Simulation summary

| formula | system | theory | remark | result |
|---|---|---|---|---|
| amorphous-phase Si3N4 | one Kr atom, guest stationary in the most stable position of one cell, its centre 2.33 Å from the nearest atom of the empty glass, nearest guest–host pair Kr–N at 2.60 Å | r²SCAN+rVV10 | a learned potential made the glass | largest harmonic wavenumber of the guest species with the host immobilized 200 cm⁻¹; 2nd highest harmonic frequency from the guest-only partial Hessian 140 cm⁻¹; 3rd highest harmonic eigenfrequency of the guest with the glass immobilised 100 cm⁻¹ |
| amorphous SiCN:H dielectric whose H atomic fraction is 21% (represented by Si46N32C26H28) | one NH3 molecule, transition-state geometry, bottleneck of one supercell, Si8C3N5 ring, centered 1.33 Å from the nearest atom of the pristine host, shortest guest–host distance 1.70 Å for H···H | r²SCAN+rVV10 | the glass is a bond-switching model; bonds of the glass change; for the intact gas, which may also react with the glass; counted from a lower form of the glass; a lower path may be missing | 7th highest harmonic frequency from the guest-only partial Hessian 690 cm⁻¹; 8th highest harmonic frequency from the guest-only partial Hessian 560 cm⁻¹; 9th highest harmonic frequency from the guest-only partial Hessian 450 cm⁻¹; 10th highest harmonic frequency from the guest-only partial Hessian 300 cm⁻¹; 11th highest harmonic frequency from the guest-only partial Hessian 260 cm⁻¹ |